Crystal & Space group & Case & Functional & Remark & Static dielectric constant κ \\
\hline
SrLa2Se2F4 & I4/mmm & - & PBEsol & doubtful & 14.5 \\
YAuO2 & P63/mmc & +1% biaxial strain in the (0001) plane, other dimensions held & PBEsol & - & 12.3 \\